Calculations on Tl3TaTe4 in I-43m with HSE06 yield a mean atomic volume of 37.4 Å^3/atom.